Within r2SCAN meta-GGA, Ga2Pd5Ge in Pbam is found to have an optical reflectivity R at 450 nm of 48 %, an optical reflectivity R at 550 nm of 55 %, an optical reflectivity R at 633 nm of 57 % and an optical reflectivity R at 650 nm of 56 %.
Within r2SCAN meta-GGA, PdAu5In2 in Pbam is found to have an optical reflectivity R at 450 nm of 53 %, an optical reflectivity R at 550 nm of 58 %, an optical reflectivity R at 633 nm of 61 % and an optical reflectivity R at 650 nm of 62 %.